Computed values

Ag2ScInS4 [I-4, No. 82] by DFT-r2SCAN -> c_v at 298 K 0.364 J g⁻¹ K⁻¹
V2Te9 [C2/c, No. 15] by r2SCAN+rVV10 -> ΔE_f -0.2 eV/atom
NbS2Br2 [P-1, No. 2], holes by HSE06 + SOC -> Seebeck coefficient at 300 K and a carrier concentration of 1e+18 cm⁻³ 673 uV/K, Seebeck coefficient at 300 K and a carrier concentration of 1e+19 cm⁻³ 474 uV/K, Seebeck coefficient at 300 K and a carrier concentration of 1e+20 cm⁻³ 278 uV/K, Seebeck coefficient at 300 K and a carrier concentration of 1e+21 cm⁻³ 96 uV/K
Mn2Ti3O8 [C2/m, No. 12] by r2SCAN+U (remark: without LO-TO splitting) -> highest-frequency Γ mode without LO–TO splitting 691 cm⁻¹
AsS2 [P2_1, No. 4], at 600 K by r2SCAN+rVV10 -> lattice thermal conductivity 0.89 W m-1 K-1, isotopically pure lattice thermal conductivity 0.89 W m-1 K-1, phonon thermal conductivity κ_ph in grains of size 100 nm 0.77 W m-1 K-1, lattice contribution to the thermal diffusivity 0.50 mm²/s, ρc_v 1.77 MJ/(m³ K), heat-capacity-weighted anharmonic phonon linewidth as a percentage of frequency 4.4
AuAsO4 [C2/c, No. 15] by DFT-r2SCAN -> frequency of the highest phonon mode 882 cm⁻¹, zone-center wavenumber ν_LO of the highest longitudinal mode 877 cm⁻¹, average phonon frequency 402 cm⁻¹, T_D derived from the average phonon frequency 771 K, width of the largest phonon bandgap 142 cm⁻¹, ZPVE 74.7 meV/atom
UB4O8 [C2/c, No. 15] by r2SCAN+U -> hull distance 0.0 meV/atom, crystallographic density D_x 6.11 g cm⁻³
K2(HF)4(HF2)F [P2_1/c, No. 14] by DFT-r2SCAN -> rms atomic displacement of potassium per Cartesian direction at 298 K 0.162 Å, rms atomic displacement of hydrogen per Cartesian direction at 298 K 0.196 Å, rms atomic displacement of fluorine per Cartesian direction at 298 K 0.188 Å